First-principles data

Ge2C (I4_1/amd), (110)-oriented surface, d_slab = 3.7 Å by PBEsol => work function 4.8 eV
Ni2CuSn4 (R-3m), (0001) surface, 8.6 Å film by HSE12s => work function 4.3 eV
Ge9C (Imm2), (100)-oriented surface, d_slab = 5.8 Å by r²SCAN => work function 4.8 eV
L12 TaRh3, (111)-oriented surface, d_slab = 11.1 Å by r²SCAN => work function 5.0 eV
NaCl-type ScSe, (110)-oriented surface, d_slab = 3.8 Å by r²SCAN => work function 3.1 eV
Zr2N (I4_1/amd), (101)-oriented surface, d_slab = 8.1 Å by WC => work function 3.0 eV
Ta3W2Mo (P2/m), (100)-oriented surface, d_slab = 11.2 Å by vdW-DF3-opt2 => work function 4.1 eV
IrCu3 (P4/nmm), (100) surface, 8.0 Å film by SG4 => work function 4.6 eV
CaPtP (P6_3/mmc), (11-20)-oriented surface, d_slab = 8.0 Å by r²SCAN => work function 3.9 eV
MoRh4 (I4/m), (110)-oriented surface, d_slab = 4.3 Å by HSE12 => work function 4.0 eV
MoPt2 (Immm), (001) surface, 4.1 Å film by LDA => work function 5.7 eV
ZnIn2S4, neutral S monovacancy (next to 3 Zn) in a sheet, simulation box of 28 atoms by HSE06+D3(BJ) (remark: doubtful) => work function 4.6 eV
Sn2Si3C4Ge (Imm2), (010)-oriented surface, d_slab = 6.9 Å by mBEEF => work function 5.0 eV
Pt2PdCu3 (P4/mmm), (110)-oriented surface, d_slab = 7.7 Å by PBEsol => work function 5.3 eV
ScZr4N5 (I4/m), (110)-oriented surface, d_slab = 10.1 Å by r²SCAN+SOC => work function 2.3 eV
YNi2Zn4, slab cut parallel to the (100) plane, ca. 10 Å thick, in the ordered crystal's own setting, outermost Zn sites occupied by Hg by HSE06 => work function 4.3 eV